r2SCAN+rVV10 shifted to the HSE06 gap run on lead indium aluminum chloride PbInAlCl₆ (P312) finished: onset of direct absorption at 1 per μm = 4.16 eV, calculated onset above band gap = 0.18 eV, onset of direct absorption at 10 per μm = 4.33 eV, direct absorption at 589 nm = 0.00 per μm, efficiency of an ideal solar cell 0.5 μm thick by direct absorption = 0.0 %
r2SCAN+rVV10 shifted to the HSE06 gap run on Ho(OH)₂Cl (P2₁/m) (remark: 4f levels left out) finished: onset of direct absorption at 1 per μm = 7.04 eV, calculated onset above band gap = 0.81 eV, onset of direct absorption at 10 per μm = 7.36 eV, direct absorption at 589 nm = 0.00 per μm, efficiency of an ideal solar cell 0.5 μm thick by direct absorption = 0.0 %
r2SCAN shifted to the HSE06 gap run on calcium bismuth aluminum oxide CaBiAlO₄ (Cmcm) finished: onset of direct absorption at 1 per μm = 3.58 eV, calculated onset above band gap = 0.69 eV, onset of direct absorption at 10 per μm = 3.63 eV, direct absorption at 589 nm = 0.00 per μm, efficiency of an ideal solar cell 0.5 μm thick by direct absorption = 0.8 %
r2SCAN+rVV10 shifted to the HSE06 gap run on InAlP₂S₈ (P222) finished: onset of direct absorption at 1 per μm = 3.67 eV, calculated onset above band gap = 0.06 eV, onset of direct absorption at 10 per μm = 4.32 eV, direct absorption at 589 nm = 0.00 per μm, efficiency of an ideal solar cell 0.5 μm thick by direct absorption = 0.6 %
r2SCAN shifted to the HSE06 gap run on sodium lithium magnesium chloride NaLiMgCl₄ (Imma) finished: onset of direct absorption at 1 per μm = 6.64 eV, calculated onset above band gap = 0.10 eV, onset of direct absorption at 10 per μm = 7.75 eV, direct absorption at 589 nm = 0.00 per μm, efficiency of an ideal solar cell 0.5 μm thick by direct absorption = 0.0 %
r2SCAN shifted to the HSE06 gap run on LiMo₂O₅(AsO₄) (Pmmn) finished: onset of direct absorption at 1 per μm = 4.75 eV, calculated onset above band gap = 0.48 eV, onset of direct absorption at 10 per μm = 5.03 eV, direct absorption at 589 nm = 0.00 per μm, efficiency of an ideal solar cell 0.5 μm thick by direct absorption = 0.0 %
r2SCAN+rVV10 shifted to the HSE06 gap run on CH₅NTeZn (Pbca) finished: onset of direct absorption at 1 per μm = 3.89 eV, calculated onset above band gap = 0.01 eV, onset of direct absorption at 10 per μm = 4.25 eV, direct absorption at 589 nm = 0.00 per μm, efficiency of an ideal solar cell 0.5 μm thick by direct absorption = 0.1 %
r2SCAN+rVV10 shifted to the HSE06 gap run on C14H14AgClN4O6 (C2/c) finished: onset of direct absorption at 1 per μm = 3.62 eV, calculated onset above band gap = 0.01 eV, onset of direct absorption at 10 per μm = 4.99 eV, direct absorption at 589 nm = 0.00 per μm, efficiency of an ideal solar cell 0.5 μm thick by direct absorption = 0.8 %